Computed values

Compound; Symmetry; Theory; Excess of the least direct gap over the band gap by DD-r2SCANH [eV]
Mg2GaNbO6; No. 146; DD-r²SCANH with spin-orbit coupling; 0.01